First-principles data

[HSE03] MgCdO2 (P-4m2) (remark: doubtful: it includes the strain energy of another functional's geometry): ΔH_mix relative to CdO (F-43m) and MgO (F-43m) = 8.283 meV atom⁻¹